When MgBe2N2 in P-3m1 is calculated with r²SCAN, the formation energy is -1.21 eV/atom.